PBE gives O substituting for N (ON) (next to 3 Ta and 3 W) in Ta3WN4 in #187 (25% O substitution) a lattice parameter a of 2.922 angstrom, a unit cell dimension c of 12.78 angstrom and an atomic volume change ΔΩ/Ω0 of 9.402 %.

PBE predicts that a neutral Cu monovacancy (VCu) in C16 Al2Cu (Al-rich limit, 24-atom supercell) has an E_form of 0.6 eV.

SevenNet-l3i5 (machine-learned potential) predicts that Fe2TeS3 in #6 has a S-wave velocity of the polycrystalline material of 2.981 km/s and an elastic-constant Debye temperature TD of 397.6 K.

PBE predicts that a (110)-oriented surface of TaNbWC3 in #107 (4.4 Å slab) has a mean density of states in a window of roughly ±0.2 eV centred on EF of 0.412 states/eV per atom.

HSE06 predicts that a (110)-oriented surface of ScInN2 in #123 (9.1 Å slab) has a conduction band minimum below the vacuum level of 3.3 eV.

PBE gives a (001)-oriented surface of high-temperature clinoenstatite (magnesium metasilicate) in #15 (9.9 Å slab) an IP of 6.2 eV.

PBEsol predicts that Mn2FeCoNi12 in #139 has a density of 9.021 g/cm^3, a mean distance to the closest neighbouring atom of 2.452 angstrom, a lattice parameter a of 4.941 angstrom, a unit cell dimension c of 14.01 angstrom, an average distance from Co to its 12 nearest neighbors of 2.453 angstrom and an average distance from Fe to its 12 nearest neighbors of 2.460 angstrom.

PBE predicts that a (11-20)-oriented surface of CuPt-ordered Ga2PAs in #160 (9.7 Å slab) (remark: doubtful: it includes the strain energy of another functional's geometry) has a γ_surf of 0.6 J m⁻².